First-principles data

Cs2ScCl5 (P4/mmm) by DFT-PBEsol (remark: doubtful) => directional harmonic mean hole mass ⟨1/mh*⟩⁻¹ 1.680 mₑ